With PBEsol, we obtain for the band of the symmetric Hf-Cl stretch of Cl bonded to Hf (one mode per cell) at the reacting site after the step Si-H* + HfCl4 → Si-HfCl3* + HCl on Si(110), with one H on each top Si atom (1.3 nm² cell) (remark: not checked against measurements; the product may have lower forms) an IR intensity per cell with the field normal to the surface of 12 km/mol.